Simulation summary

Q: What does r2SCAN meta-GGA give for Pb substituting for Nb in LiNbO2 (P63/mmc) (1 in 8)?
A: The substitutional energy is 7.90 eV.

Task: estimate the MACE-MPA-0 (machine-learned potential) result for Ag substituting for Ni in Ti2Ni (Fd-3m) (1 in 8).
Answer: substitutional energy 1.39 eV

Q: What does DFT-LDA give for Ga substituting for Al in Fe3Al (Fm-3m) (1 in 8) (remark: doubtful: it includes the strain energy of another functional's geometry)?
A: The substitutional energy is 0.29 eV.

Task: estimate the DFT-LDA result for Na substituting for Zn in ZnSnSb2 (I-42d) (1 in 8) (remark: doubtful: it includes the strain energy of another functional's geometry).
Answer: substitutional energy 0.71 eV

Task: estimate the DFT-LDA result for O-site S (SO) (site 1 of 4) in Zn$_{2}$Si$_{3}$O$_{8}$ (C2/m) (on 1 of 24 sublattice sites) (remark: doubtful: it includes the strain energy of another functional's geometry).
Answer: substitutional energy 3.36 eV

Q: What does MACE-MPA-0 (machine-learned potential) give for Sc substituting for In in InAl3N4 (Cmmm) (1 in 4)?
A: The substitutional energy is -4.98 eV.

Task: estimate the r²SCAN+SOC result for Ir-site Cd (CdIr) (site 2 of 2) in TaIr (Pmma) (on 1 of 12 sublattice sites).
Answer: substitutional energy 2.36 eV

Q: What does HSE06 hybrid DFT give for Ga-site W (WGa) in chalcopyrite AgGaS$_{2}$ (on 1 of 10 sublattice sites)?
A: The substitutional energy is 3.13 eV.

Q: What does r²SCAN+SOC give for Sr-site K (KSr) in BaSrZnAl (R3m) (on 1 of 7 sublattice sites)?
A: The substitutional energy is 0.82 eV.

Task: estimate the N12 result for Ga-site Sn (SnGa) in perovskite YGaO$_{3}$ (on 1 of 8 sublattice sites) (remark: doubtful: it includes the strain energy of another functional's geometry).
Answer: substitutional energy 3.24 eV

Q: What does rMS-RPBEl give for Ge substituting for O (site 2 of 2) in ramsdellite TiO2 (Pnma) (1 in 16) (remark: doubtful: it includes the strain energy of another functional's geometry)?
A: The substitutional energy is 6.66 eV.

Task: estimate the HSE06 hybrid DFT result for Sb-site Ga (Ga$_{Sb}$) in A15 V$_{3}$Sb (on 1 of 8 sublattice sites).
Answer: substitutional energy 0.45 eV

Q: What does optB88-vdW give for Sc-site Hf (HfSc) in MgY$_{2}$ScC (P4/mmm) (on 1 of 6 sublattice sites) (remark: doubtful: it includes the strain energy of another functional's geometry)?
A: The substitutional energy is 0.03 eV.

Task: estimate the HSE06 hybrid DFT result for Cr-site Mn (MnCr) in C15 TaCr$_{2}$ (on 1 of 16 sublattice sites).
Answer: substitutional energy 0.89 eV

Q: What does HSE06 hybrid DFT give for O-site N (N$_{O}$) (site 2 of 3) in SrHfV$_{2}$O$_{8}$ (C2/m) (on 1 of 32 sublattice sites)?
A: The substitutional energy is 5.39 eV.

Q: What does r2SCAN meta-GGA give for As-site Bi (BiAs) in La$_{4}$Ge$_{2}$As (I$\bar{4}$2d) (on 1 of 4 sublattice sites)?
A: The substitutional energy is 1.15 eV.